DFT results

Sn3As2Se6 [#147]
functional: GGA-PBEsol
formation energy from the elements: -0.22 eV per atom

WTiN2 [#156], +1.6% uniaxial strain along [1-100], other dimensions held
functional: MACE-MPA-0 (machine-learned potential)
remark: doubtful: it relaxed to a cell whose proportions differ from the given one's by over 8%
strain energy per atom: 2.106 meV/atom
stress along the uniaxial loading direction (positive for tension): 3.482 GPa

SnSc2ZnO6 [#146]
functional: HSE
formation energy from the elements: -2.67 eV per atom

Cd3Mg2SeTe4 [#107]
functional: SevenNet-0 (machine-learned potential)
remark: without LO-TO splitting
top zone-centre optical mode: 180 cm^-1